Calculated properties

compound	symmetry	case	functional	remark	surface formation energy [J/m2]
Ir2Si	R-3m	(11-20) surface	DFT-r2SCAN	-	1.52
Ti2GaAl4Ge	Cmmm	(110) surface	DFT-PBEsol	-	1.51
Ca$_2$SnS$_4$	Pnma, No. 62	(010) face	DFT-r2SCAN	-	0.56
YHf$_2$	P6/mmm, No. 191	(21$\bar{3}$0) face	DFT-r2SCAN	-	1.58
Cu$_2$Co$_2$Te$_5$Se	Pmmn, No. 59	(021) face	DFT-r2SCAN	-	0.37
ScTiCo$_2$Si$_2$	P2$_1$/c, No. 14	(10$\bar{1}$) face	DFT-r2SCAN	-	2.12
MnAu$_5$In	Cm, No. 8	(31$\bar{1}$) face	DFT-r2SCAN	-	0.99
MnCo$_5$Ga$_6$	Immm, No. 71	(112) face	DFT-r2SCAN	-	1.62
Cu16Cd8GeSi8Te7S24	Cm	(11-2) surface	DFT-r2SCAN	-	0.46
PdGaSn	F$\bar{4}$3m, No. 216	(331) face	DFT-PBEsol	-	0.90
K$_6$LiAl$_3$Ge$_2$O$_{12}$	P1, No. 1	(111) face	DFT-r2SCAN	perhaps lowered by a distortion	0.85
Pt$_8$GaAs	P4/m, No. 83	(111) face	r2SCAN+rVV10	-	1.46
Ni2TlPb2Bi4	Pmn21	(001) surface, no spin	DFT-r2SCAN	-	0.13
CsY2Te3	P-3m1	(01-12) surface	r2SCAN+rVV10	-	0.43
Y$_2$WC$_2$	C2/c, No. 15	(131) face	DFT-r2SCAN	-	1.33
InBF$_4$ (indium(I) tetrafluoroborate)	Pnma, No. 62	(102) face	r2SCAN+rVV10	perhaps lowered by a distortion	0.17
GaAlGeO5	Pnma	(015) surface	DFT-r2SCAN	-	0.81
In$_3$BO$_6$	Pnma, No. 62	(101) face	DFT-r2SCAN	-	1.05
CsTa13GaBi4	P2/m	(001) surface	DFT-r2SCAN	-	0.21
SrNd$_3$Os$_4$Si$_{12}$	Imm2, No. 44	(211) face	DFT-r2SCAN	-	1.48
Mn$_7$Ni$_5$Al$_4$	P$\bar{4}$3m, No. 215	(210) face	DFT-r2SCAN	-	1.88
wurtzite GeSi	P63mc	(21-30) surface	r2SCAN+rVV10	-	1.39
Ge$_3$Te$_2$O$_{12}$	P$\bar{6}$, No. 174	(10$\bar{1}$1) face	DFT-r2SCAN	may be polar	0.85
Ni$_4$TlPb$_4$Bi$_8$	P2$_1$, No. 4	(010) face, without spin polarization	DFT-r2SCAN	-	0.12